DFT results

crystal & system & method & remark & vibrational frequency in the harmonic approximation [cm^-1] \\
\hline
hydroxylated α-cristobalite SiO2(101) (single silanols, 4.9 OH/nm²) & band of the Si-O stretch of OH bonded to Si (one mode per cell) at the reacting site after the step O-HfCl(OH)2* + H2O → O-Hf(OH)3* + HCl (earlier: HfCl4 binds at O-H and loses Cl as HCl, then H2O replaces the grafted group's Cl with OH, releasing HCl (twice)), cell covering 1.6 square nanometres & GGA-PBEsol & such values missed their lab check in r2SCAN+rVV10; the product may have lower forms & 943 \\